Computed values

BaAl2GeSi (P3m1) by r2SCAN => ε_1 at 633 nm 14, ε″(633 nm) 8.5
cubic HfPdPtIn (F-43m, No. 216) by r2SCAN => ε_1 at 633 nm -2.7, ε″(633 nm) 7.1
orthorhombic SrAl2Ge2 (Pnma, No. 62) by r2SCAN => ε_1 at 633 nm 29, ε″(633 nm) 17
orthorhombic Hf5Ru6Sn (Immm, No. 71) by r2SCAN => ε_1 at 633 nm 12, ε″(633 nm) 20
monoclinic BiSc6Se3S2 (C2/m, No. 12) by r2SCAN => ε_1 at 633 nm -1.2, ε″(633 nm) 6.6
orthorhombic PdCu6Zn2 (Immm, No. 71) by r2SCAN => ε_1 at 633 nm -15, ε″(633 nm) 11
orthorhombic Li2PdH5 (Cmcm, No. 63) by r2SCAN => ε_1 at 633 nm -0.03, ε″(633 nm) 0.62
orthorhombic Ti4N (Cmmm, No. 65) by r2SCAN => ε_1 at 633 nm 2.9, ε″(633 nm) 22
Y2NbRh5Ga2 (P4/mbm) by r2SCAN => ε_1 at 633 nm 1.8, ε″(633 nm) 19
V2Rh9Ir (P4/mmm) by r2SCAN => ε_1 at 633 nm -22, ε″(633 nm) 52
orthorhombic Hf2CuN (Cmcm, No. 63) by r2SCAN => ε_1 at 633 nm -1.9, ε″(633 nm) 24
trigonal Zn7Ga2 (P-31m, No. 162) by r2SCAN => ε_1 at 633 nm -35, ε″(633 nm) 12
orthorhombic LaZn7 (Immm, No. 71) by r2SCAN => ε_1 at 633 nm -7.4, ε″(633 nm) 21
tetragonal Y2ZnGa2 (P4/mbm, No. 127) by r2SCAN => ε_1 at 633 nm -2.5, ε″(633 nm) 15
Pd5PtSb2 (Pbam) by r2SCAN => ε_1 at 633 nm 5.1, ε″(633 nm) 38
trigonal CaLaCu2Si2 (P-3m1, No. 164) by r2SCAN => ε_1 at 633 nm -1.6, ε″(633 nm) 11
orthorhombic La3Mg9Ag2 (Immm, No. 71) by r2SCAN => ε_1 at 633 nm -12, ε″(633 nm) 16
tetragonal SrIr2Ga2B (P4/mmm, No. 123) by r2SCAN => ε_1 at 633 nm 5.4, ε″(633 nm) 17
cubic CaCu6O8 (Fm-3m, No. 225) by r2SCAN => ε_1 at 633 nm 2.0, ε″(633 nm) 4.8
tetragonal YV2Co2 (I4/mmm, No. 139) by r2SCAN => ε_1 at 633 nm 4.1, ε″(633 nm) 23
orthorhombic ScHfB4 (Immm, No. 71) by r2SCAN => ε_1 at 633 nm 10, ε″(633 nm) 9.4
orthorhombic WRu3 (Imm2, No. 44) by r2SCAN => ε_1 at 633 nm 0.94, ε″(633 nm) 44
Ca2AuGa3 (Fmmm) by r2SCAN => ε_1 at 633 nm -1.9, ε″(633 nm) 18
monoclinic BiInS2 (P2, No. 3) by r2SCAN+rVV10 => ε_1 at 633 nm 5.7, ε″(633 nm) 5.0
tetragonal Sr2MgPd4Al3 (P-4m2, No. 115) by r2SCAN => ε_1 at 633 nm -12, ε″(633 nm) 9.9
tetragonal Mg2PtBi (P4/mmm, No. 123) by r2SCAN => ε_1 at 633 nm -20, ε″(633 nm) 13
cubic ScPdCuAl (F-43m, No. 216) by r2SCAN => ε_1 at 633 nm -8.7, ε″(633 nm) 8.2
tetragonal YAlSi (I4_1md, No. 109) by r2SCAN => ε_1 at 633 nm 0.77, ε″(633 nm) 24
orthorhombic Sr3Pt4Sb4 (Immm, No. 71) by r2SCAN+rVV10 => ε_1 at 633 nm -4.4, ε″(633 nm) 13
orthorhombic LaAlGe2 (Cmcm, No. 63) by r2SCAN => ε_1 at 633 nm -0.03, ε″(633 nm) 23
rhombohedral Ba2PtCuZn6 (R-3m, No. 166) by r2SCAN => ε_1 at 633 nm -6.0, ε″(633 nm) 14
MgPtZn3 (Cmcm) by r2SCAN => ε_1 at 633 nm -15, ε″(633 nm) 18